First-principles data

rMS-RPBEl run on pyrite-type PtN2, Ni on the N site, substituted fraction x = 1/16 (remark: doubtful: it includes the strain energy of another functional's geometry) finished: ΔE_sub = 3.37 eV
r²SCAN-L run on cubic IrSn2 (Fm-3m, #225) finished: calculated electronic band gap = 0.00 eV [experiment: band gap 0 eV (a metal, no gap)]
MEAM (force field) run on orthorhombic MoPt2(100) surface (Immm, #71), 5.5 Å slab finished: surface formation energy = 2.54 J m-2
r²SCAN run on orthorhombic Ga2GeO5 (Pnnm, #58), Sn on the Ga site (6-fold site), substituted fraction x = 1/8 finished: unit-cell parameter a = 8.159 Å, b = 8.356 Å, unit-cell edge length c = 5.957 Å, average distance from the dopant site to its 6 nearest neighbors = 2.109 Å, relative change in volume per atom = 3.322 %
evGW@r²SCAN run on Sb2Se5 (C2/m) finished: calculated electronic band gap = 1.42 eV
HSE run on RuIrCo3, film with its surfaces parallel to the (010) planes, approximately 7 Å thick, indexed in the ordered unit cell, with Mn on the outermost Co sites (remark: doubtful) finished: work function Φ = 4.14 eV
vdW-DF-cx run on Ti4MoN4 (I4/m), (100) surface, 13.2 Å film (remark: doubtful: it includes the strain energy of another functional's geometry) finished: surface formation energy = 2.82 J m-2
r²SCAN+rVV10 run on Ti2WNi (Fm-3m), neutral Ni-on-W antisite, 32-atom cell, from the pure elements finished: ΔE_f = -0.82 eV